Q: What does PET-OMAD-S+D3(BJ) (machine-learned potential) give for ZrSi3O8 in No. 115 (-3% biaxial strain in the (001) plane)?
A: The elastic strain energy is 10.93 meV/atom and the average in-plane normal stress (+ tensile, − compressive) is -2.972 GPa.

Q: What does PET-MAD-S 1.6 (machine-learned potential) give for Zn4HgS3Se2 in No. 8 (+1% biaxial strain in the (0001) plane)?
A: The elastic strain energy is 1.619 meV/atom and the average in-plane normal stress (+ tensile, − compressive) is 1.166 GPa.